crystal	space group	system	theory	remark	result
SnSi2N4	Pm	Ga_Si defect (site 3 of 4), 1 in every 8 substituted	MS2	-	cell spin magnetic moment 1 Bohr magnetons; highest spin moment of any atom 0.114 Bohr magnetons
LiSbS	P21/m	Bi_S defect, 1 in every 8 substituted	PBEsol	-	cell spin magnetic moment 0.999 Bohr magnetons; highest spin moment of any atom 0.247 Bohr magnetons
SrNb2O6	C2/m	Cl substituting for O (site 1 of 3), 1 in 18	rSCAN	-	cell spin magnetic moment 1 Bohr magnetons; highest spin moment of any atom 0.794 Bohr magnetons
Mg3MoN4	C2/m	V_Mg^0 defect (site 2 of 2), simulation box of 48 atoms	r²SCAN+D3(BJ)-ATM	doubtful: the moment doesn't fit the electron count, so bands are partly filled on this k-mesh	cell spin magnetic moment 1.814 Bohr magnetons; highest spin moment of any atom 0.343 Bohr magnetons
Y2Co3AlGe4	P-4m2	In_Al defect, 1 in every 4 substituted	PBEsol	doubtful	cell spin magnetic moment 1.144 Bohr magnetons
α-tellurium dioxide	-	substitutional vanadium on the Te site, 1 in every 8 substituted	LDA+U	-	cell spin magnetic moment 1.002 Bohr magnetons; highest spin moment of any atom 0.954 Bohr magnetons
InGaB2N4	I-42m	V_In^0 defect, simulation box of 32 atoms	optB86b-vdW	doubtful: the moment doesn't fit the electron count, so bands are partly filled on this k-mesh	cell spin magnetic moment 2.526 Bohr magnetons; highest spin moment of any atom 0.391 Bohr magnetons
Cu2CdGeTe4	I-42m	Ti substituting for Cd, 1 in 5	vdW-DF2	doubtful: the moment doesn't fit the electron count, so bands are partly filled on this k-mesh	cell spin magnetic moment 1 Bohr magnetons; highest spin moment of any atom 0.661 Bohr magnetons
copper aluminate	Fd-3m	V_Cu^0 defect, simulation box of 28 atoms	M06-SX	-	cell spin magnetic moment 1.003 Bohr magnetons; highest spin moment of any atom 0.852 Bohr magnetons
tin(II) bromide	P63/m	Sn_Br^0 defect (2-fold site), simulation box of 36 atoms	rVV10	-	cell spin magnetic moment 1 Bohr magnetons; highest spin moment of any atom 0.225 Bohr magnetons
β-B3Si	-	Cr_B defect (site 2 of 4), 1 in every 24 substituted	PBEsol	-	cell spin magnetic moment 3 Bohr magnetons; highest spin moment of any atom 2.235 Bohr magnetons
NaMg7C12	C2/m	close dopant pair	r2SCAN	doubtful	cell spin magnetic moment 2 Bohr magnetons; binding energy Eb of the defect pair (negative for attraction) -0.092 eV
lithium zinc germanate	Pmn21	V_Li^0 defect, simulation box of 32 atoms	r²SCAN+D3(BJ)	-	cell spin magnetic moment 1 Bohr magnetons; highest spin moment of any atom 0.200 Bohr magnetons
ordered Sn0.25Ge0.75O2	Cmmm	P_O defect (site 1 of 3), 1 in every 16 substituted	PBEsol	doubtful: the cell isn't fully relaxed	cell spin magnetic moment 0.490 Bohr magnetons; highest spin moment of any atom 0.074 Bohr magnetons
In5AlP3As3	P1	P_i^0 defect, simulation box of 24 atoms	TM	doubtful	cell spin magnetic moment 0.333 Bohr magnetons; highest spin moment of any atom 0.058 Bohr magnetons
RhCo4Ga5	P4/mmm	neutral Co vacancy (next to 6 Co and 8 Ga), 40-atom cell	r²SCAN+rVV10	doubtful	cell spin magnetic moment 7.178 Bohr magnetons
β-gallium selenide	-	Co_Se defect, 1 in every 16 substituted	r²SCAN+D3(BJ)	doubtful: the moment doesn't fit the electron count, so bands are partly filled on this k-mesh	cell spin magnetic moment 1.375 Bohr magnetons; highest spin moment of any atom 1.768 Bohr magnetons
Cs4TeHI	I4mm	Te_I^0 defect, simulation box of 35 atoms	PBEsol	doubtful	cell spin magnetic moment 0.436 Bohr magnetons; highest spin moment of any atom 0.068 Bohr magnetons
La2FeCoO6	R-3	Ge substituting for Co, 1 in 4	PBEsol+SOC	-	cell spin magnetic moment 18.96 Bohr magnetons; highest spin moment of any atom 3.629 Bohr magnetons; maximum absolute m_orb over all atomic sites 0.039 Bohr magnetons
CrSeBr	P3m1	neutral Se vacancy, 27-atom cell	optB86b-vdW+U	-	cell spin magnetic moment 29 Bohr magnetons; highest spin moment of any atom 3.769 Bohr magnetons
MgAg2SnS4	P-42m	As_S defect, 1 in every 16 substituted	r2SCAN	-	cell spin magnetic moment 1 Bohr magnetons; highest spin moment of any atom 0.312 Bohr magnetons
In2CrMnO6	P1	S substituting for O (site 4 of 6), 1 in 18	PBEsol	-	cell spin magnetic moment 21 Bohr magnetons; highest spin moment of any atom 3.418 Bohr magnetons
Ta3Nb2V2N7	P3m1	Sn_Nb defect (site 1 of 2), doped with 12.5% tin	N12	doubtful	cell spin magnetic moment 0.172 Bohr magnetons; highest spin moment of any atom 0.016 Bohr magnetons
MgZn3Sn2O8	Imm2	V_Zn^0 defect (6-fold site), simulation box of 28 atoms	r²SCAN+D3(BJ)	doubtful	cell spin magnetic moment 2 Bohr magnetons
KH3Cu2S2O10	C2/m	neutral O vacancy (site 3 of 4), 36-atom cell	AM05	doubtful: the run may have ended in a false, metastable or unconverged electronic or spin state	cell spin magnetic moment 0.010 Bohr magnetons; highest spin moment of any atom 0.004 Bohr magnetons
YCuOSe	P4/nmm	Ni_Cu defect, 1 in every 8 substituted	SCAN0	-	cell spin magnetic moment 1 Bohr magnetons; highest spin moment of any atom 0.909 Bohr magnetons
InGaZnO4	R3m	Fe substituting for Zn, 1 in 4	r2SCAN	doubtful: the moment doesn't fit the electron count, so bands are partly filled on this k-mesh	cell spin magnetic moment 4.469 Bohr magnetons; highest spin moment of any atom 3.690 Bohr magnetons
Cd2Zn5S5Te2	R3m	Cl_S defect (site 1 of 5), 1 in every 15 substituted	r²SCAN+D3(BJ)-ATM	doubtful	cell spin magnetic moment 0.333 Bohr magnetons; highest spin moment of any atom 0.020 Bohr magnetons
θ-alumina	C2/m	P_O defect (site 1 of 3), 1 in every 36 substituted	LDA	-	cell spin magnetic moment 1 Bohr magnetons; highest spin moment of any atom 0.684 Bohr magnetons
lanthanum phosphate	P6222	Ge_P defect, 1 in every 6 substituted	r²SCAN+D3(BJ)	-	cell spin magnetic moment 1 Bohr magnetons; highest spin moment of any atom 0.121 Bohr magnetons
Ba3SrNb2O9	P-3m1	Cr_Nb defect, 1 in every 4 substituted	PBEsol	-	cell spin magnetic moment 0.998 Bohr magnetons; highest spin moment of any atom 0.969 Bohr magnetons
TeOSe	P21/m	P_Se defect, 1 in every 8 substituted	rVV10	-	cell spin magnetic moment 1 Bohr magnetons; highest spin moment of any atom 0.472 Bohr magnetons